DFT results

With r2SCAN, we obtain for InAl3As3Sb(11-20) surface in No. 156 (8.3 Å film) an electron affinity of 3.68 eV.
Calculations on Cs3CoH6(110) surface in No. 225 (9.3 Å film) with r2SCAN yield an electron affinity of 1.30 eV.
Calculations on the (11-20) surface of BaPdO3 in P63mc (8.5 Å film) with HISS yield an electron affinity of 3.31 eV.
With PBEsol, we obtain for a (110) film of CdSiSb2 (about 9 Å thick (on the ordered crystal's own axes), with As for the outermost Sb) an electron affinity of 4.46 eV.
Calculations on Cd2ZnS2Te(100) surface in No. 44 (4.1 Å film) with r²SCAN+D4 yield an electron affinity of 3.41 eV.
With r2SCAN, we obtain for the (100) surface of Li2TlAsS4 in I-42m (16.5 Å film) an electron affinity of 4.39 eV.
With PBEsol, we obtain for YFeF6(100) surface in No. 12 (13.1 Å film) an electron affinity of 7.93 eV.
Calculations on PbSn2Se2Te(11-20) surface in No. 156 (6.5 Å film) with HISS+SOC yield an electron affinity of 4.00 eV.
Calculations on Zr2N2O(100) surface in No. 139 (10.0 Å film) with r2SCAN yield an electron affinity of 2.39 eV.
Calculations on a sheet of SrI2 (strontium iodide) in No. 166 (2 layers) with HSE06+D3 yield an electron affinity of 2.35 eV.
Calculations on a sheet of Hf2ZrTiSe8 with HSE12 yield an electron affinity of 4.96 eV.
With sX-LDA, we obtain for Ga5P2Sb3(100) surface in No. 44 (8.3 Å film) an electron affinity of 4.12 eV.
Calculations on the (100) surface of Rb4GaI5 in I4 (16.9 Å film) with WC yield an electron affinity of 1.71 eV.
Calculations on a (001)-oriented surface of Tl2CO3 (thallium carbonate) in No. 12 (12.8 Å film) with LDA yield an electron affinity of 3.08 eV.
With r2SCAN, we obtain for orthorhombic barium metasilicate(001) surface (6.2 Å film) an electron affinity of 0.65 eV.
With HSE06, we obtain for the (0001) surface of CmCl3 in P63/m (6.2 Å film) an electron affinity of 2.89 eV.
Calculations on the (001) surface of BaCdS2 in Pnma (13.8 Å film) with PBEsol yield an electron affinity of 3.82 eV.
Calculations on ZnAlPS(11-20) surface in No. 160 (17.2 Å film) with r²SCAN+D3(BJ)-ATM yield an electron affinity of 3.82 eV.
With HSE06, we obtain for monoclinic lanthanum tantalate(001) surface (11.5 Å film) an electron affinity of 1.25 eV.
With r2SCAN, we obtain for a (010)-oriented surface of ZnTiO3 (zinc metatitanate) in No. 36 (13.7 Å film) an electron affinity of 3.73 eV.
Calculations on a substitutional O impurity at the N site in a sheet of AlB2N3 (16.7% O) with r²SCAN+D3(BJ)-ATM (remark: doubtful) yield an electron affinity of 2.66 eV.
With r²SCAN+D3(BJ)-ATM, we obtain for a sheet of Li2HfCl6 in R-3 (2 layers) an electron affinity of 3.77 eV.
Calculations on BaSrMgAs2(100) surface in No. 36 (6.8 Å film) with HLE16 yield an electron affinity of 2.85 eV.
With HSE06, we obtain for MgCdZn2O4(100) surface in No. 119 (6.6 Å film) an electron affinity of 3.24 eV.
With r2SCAN, we obtain for a (110) film of La3CuO6 (about 10 Å thick (on the ordered crystal's own axes), with S for the outermost O) an electron affinity of 5.27 eV.
Calculations on a sheet of MoSSe in No. 51 (1 layer) with HSE06+D3 yield an electron affinity of 3.87 eV.
With PBEsol, we obtain for Ga4AlAs4Sb(11-20) surface in No. 160 (8.1 Å film) an electron affinity of 4.10 eV.
Calculations on FeTeO3F(001) surface in No. 14 (18.5 Å film) with r2SCAN (remark: not the ground state) yield an electron affinity of 4.89 eV.
With r2SCAN, we obtain for RbAu2PSe4(010) surface in No. 23 (12.0 Å film) an electron affinity of 3.52 eV.
With rVV10, we obtain for a sheet of NiO2 (nickel dioxide) in No. 186 (4 layers) an electron affinity of 7.25 eV.
Calculations on a sheet of Bi2Sb2Se3Te3 in No. 10 (1 layer) with HISS+SOC yield an electron affinity of 5.11 eV.
Calculations on a (110) film of Na2LiCoH6 (about 7 Å thick, with F for the outermost H) with r2SCAN yield an electron affinity of 3.99 eV.